Nb2RhPt6 (C2/m, monoclinic) by DFT-r2SCAN => electronic density of states N(EF) with SO coupling 0.53 per eV per atom, cohesive energy with SOC 6.02 eV atom⁻¹